Simulation summary

We ran linear response in r2SCAN on Ac1 Ge3 in P63/mmc, #194 and found that its electron-phonon coupling parameter λel-ph is 0.79.
We ran MPB, on r2SCAN with the gap of HSE06 on Mg2ZnN2 in I4/mmm and found that its minimum center-to-center spacing of two waveguides at a wavelength of 1550 nm is 1548 nm.